Calculated properties

Calculations on a surface Hf atom (bonded to 3 O and 4 F, and to As of the adsorbate; 2.1 Å below the adsorbate-free surface's top heavy atom) beside intact adsorbed AsH3 on fluorinated monoclinic HfO2(-111) with a surface F density of 18.3 × 10¹⁴ cm⁻² (areal coverage of 0.76 per square nanometer) with PBEsol ΔSCF on r2SCAN+rVV10 geometries (remark: its lab check passed, but had no case like this; the surface is metastable, as it has a lower form; its calibration, in a metal, may not carry over; a bond of the surface opens; less sure for a transition metal in a compound) yield a core-level Hf 4f7/2 binding energy (from the vacuum level of the adsorbate-free surface, calibrated to one measured line) of 24.16 eV.